decomposition of adsorbed SiH(CH$_3$)$_3$ to adsorbed SiH(CH$_3$)$_2$ and adsorbed CH$_3$ on Mo(110) with 5.3 preadsorbed I atoms per nm², slab area 1.12 × 10⁻¹⁴ cm² per cell | optB88-vdW//rev-vdW-DF2 (remark: the same calculation in rev-vdW-DF2 missed its lab check on clean surfaces' barriers; the barrier may be too high, as the path starts above the reactants' lowest state; the layer rearranges into a higher form than its reference, and a lower one may exist; only an estimate, as no saddle converged) | energy barrier for the surface reaction from the adsorbed initial state: 1.37 eV | apparent activation barrier, referenced to the gas-phase reactant: 0.92 eV | TS energy shift, covered minus clean surface, gas-referenced: 0.53 eV
the reaction Al(CH3)2I* → Al(CH3)I* + CH3* on Al/Cu-terminated η2-CuAl(001) (axes b < c < a) | rev-vdW-DF2 (remark: this method missed its lab check) | energy barrier for the surface reaction from the adsorbed initial state: 0.20 eV | apparent activation barrier, referenced to the gas-phase reactant: -1.54 eV
dissociation step *CHC(C)CHCHC → *CHCCHCHC + *C on the Al-terminated (10$\bar{1}$1) facet of Ni$_2$Al$_3$ | RPBE//rev-vdW-DF2 | energy barrier for the surface reaction from the adsorbed initial state: 1.22 eV
splitting of adsorbed Rh(acac)(CO) into Rh(acac)* and CO* on the (100) surface of rhodium, acac: acetylacetonate | optB88-vdW//rev-vdW-DF2 (remark: the same calculation in rev-vdW-DF2 missed its lab check) | energy barrier for the surface reaction from the adsorbed initial state: 0.47 eV
reaction AlH(CH3)2* → AlH(CH3)* + CH3* on Al-terminated γ-TiAl(110) precovered with 4.4 N(CH3)2 per nm², slab area 1.37 × 10⁻¹⁴ cm² per cell | rev-vdW-DF2 (remark: this method missed its lab check on clean surfaces' barriers; the layer rearranges into a higher form than its reference, and a lower one may exist; an adsorbed state may be short-lived; only an estimate, as no saddle converged; further bonds break past the saddle) | energy barrier for the surface reaction from the adsorbed initial state: 0.60 eV
splitting of chemisorbed Al(CH$_2$CHCH$_2$)Cl$_2$ into adsorbed Al(CH$_2$CHCH$_2$)Cl and a chlorine adatom on Al-terminated NiAl(100) | RPBE//rev-vdW-DF2 | energy barrier for the surface reaction from the adsorbed initial state: 0.08 eV | apparent activation barrier, referenced to the gas-phase reactant: -1.85 eV
surface reaction cyclo[CH(SiH$_2$)CHCHCHCH]* -> cyclo[CH(SiH)CHCHCHCH]* + H* on the (110) face of tetragonal MoSi$_2$, Mo/Si-terminated | rev-vdW-DF2 (remark: this method missed its lab check) | energy barrier for the surface reaction from the adsorbed initial state: 0.26 eV
formation of CH$_3$* and SiH$_3$* from SiH$_3$CH$_3$* on the Co/Si-terminated (100) facet of CoSi already carrying 13.7 Si adatoms per nm², slab area 1.17 × 10⁻¹⁴ cm² per cell | rev-vdW-DF2 (remark: this method missed its lab check on clean surfaces' barriers) | energy barrier for the surface reaction from the adsorbed initial state: 1.70 eV | E$_a$,rev (from separately adsorbed products): 2.80 eV | apparent activation barrier, referenced to the gas-phase reactant: 1.37 eV
CH$_3$CH$_2$OH* → CH$_3$CH$_2$O* + H* step on an Ru(0001) slab with 3.1 Me-amd per nm² already adsorbed, 1.59 nm² cell, Me-amd: N,N'-dimethylacetamidinate | optB88-vdW//rev-vdW-DF2 (remark: the same calculation in rev-vdW-DF2 missed its lab check on clean surfaces' barriers) | energy barrier for the surface reaction from the adsorbed initial state: 0.78 eV | E$_a$,rev (from separately adsorbed products): 1.02 eV
reaction Ir(MeCp)(chd)* → Ir(MeCp)* + chd* on Ir(211) precovered with 5.5 H per nm², 1.82 nm² cell, chd: 1,3-cyclohexadiene | RPBE//rev-vdW-DF2 (remark: an adsorbate's ring lies on the surface, and has nearly left its metal) | energy barrier for the surface reaction from the adsorbed initial state: 0.44 eV
reaction Ru(acac)2* → Ru(acac)* + acac* on Al-terminated RuAl(100) precovered with 7.4 Al per nm², 1.61 nm² cell, acac: acetylacetonate | rev-vdW-DF2 (remark: this method missed its lab check on clean surfaces' barriers) | energy barrier for the surface reaction from the adsorbed initial state: 0.38 eV
splitting of chemisorbed SiCl$_3$OH into adsorbed SiCl$_2$OH and a chlorine adatom on Si-terminated Mo$_5$Si$_3$(110) | RPBE//rev-vdW-DF2 (remark: the reactant is unbound in this method, so this means little) | energy barrier for the surface reaction from the adsorbed initial state: 0.86 eV